Calculations on a recoiling Si atom in Si (Fd-3m) (bonded to 4 Si, 144-atom cell at 0 K, kicked about 3° off [111], 3° from pointing at a bonded neighbour, on a line that passes 0.1 Å from the Si atom 2.4 Å ahead, one trajectory after a recoil of 13.1 eV) with r2SCAN (remark: not checked against measurements) yield a maximum potential energy along the trajectory relative to the perfect crystal of 10.68 eV. Calculations on a primary O recoil in silica (alpha-quartz lattice, 180-atom simulation box at 0 K, single 15.7 eV recoil event along [0.1 0.09 -0.19 1] from a site 2-fold coordinated by Si, 54° off head-on with a bonded neighbor, Si atom 1.0 Å along and 1.3 Å off the launch line) with HSE06 on r²SCAN geometries (remark: not checked against measurements) yield a maximum potential energy along the trajectory relative to the perfect crystal of 13.33 eV. Calculations on a primary N recoil in silicon nitride (beta-Si₃N₄ lattice, 182 atoms, 0 K, site with 3 Si nearest neighbours and on no triad axis, knock-on direction ca. 3° off [101̄0], at 74° to an outgoing bond vector, extrapolating to pass 0.2 Å from an N site after 4.2 Å, single run at recoil energy 20.6 eV) with r²SCAN molecular dynamics yield an E_pot(t = 2.69 fs) − E_pot(perfect crystal) of 1.41 eV, an E_pot(t = 3.39 fs) − E_pot(perfect crystal) of 2.07 eV, an E_pot(t = 5.54 fs) − E_pot(perfect crystal) of 4.53 eV, an E_pot(t = 7.9 fs) − E_pot(perfect crystal) of 7.74 eV, an E_pot(t = 11.64 fs) − E_pot(perfect crystal) of 12.16 eV and an E_pot(t = 17.71 fs) − E_pot(perfect crystal) of 14.62 eV. Calculations on a recoiling As atom in GaAs (F-43m) (bonded to 4 Ga, 144-atom cell at 0 K, kicked about 3° off [-1-1-1], 3° from pointing at a bonded neighbour, on a line that passes 0.1 Å from the Ga atom 2.5 Å ahead, one trajectory after a recoil of 10.9 eV) with r²SCAN molecular dynamics yield an E_pot(t = 7.31 fs) − E_pot(perfect crystal) of 1.18 eV, an E_pot(t = 9.56 fs) − E_pot(perfect crystal) of 2.15 eV, an E_pot(t = 11.94 fs) − E_pot(perfect crystal) of 3.50 eV, an E_pot(t = 17.64 fs) − E_pot(perfect crystal) of 6.42 eV, an E_pot(t = 27.71 fs) − E_pot(perfect crystal) of 3.87 eV and an E_pot(t = 40.23 fs) − E_pot(perfect crystal) of 2.65 eV. Calculations on a recoiling C atom in SiC (F-43m) (bonded to 4 Si, 184-atom cell at 0 K, kicked about 3° off [111], 68° from pointing at a bonded neighbour, on a line that passes 1.6 Å from the Si atom 3.2 Å ahead, one trajectory after a recoil of 20.6 eV) with r²SCAN molecular dynamics yield an E_pot(t = 272.25 fs) − E_pot(perfect crystal) of 11.48 eV. With RPBE on r²SCAN geometries, we obtain for a primary Hf recoil in hafnium oxide (monoclinic baddeleyite structure, axes a < b < c, β = 99°, bonded to 7 O, 192-atom cell at 0 K, kicked about 3° off [100], 33° from pointing at a bonded neighbour, on a line that passes 1.1 Å from the O atom 1.7 Å ahead, one trajectory after a recoil of 14.3 eV) (remark: not checked against measurements; may be off, as a trajectory didn't conserve energy well) a maximum potential energy along the trajectory relative to the perfect crystal of 10.80 eV.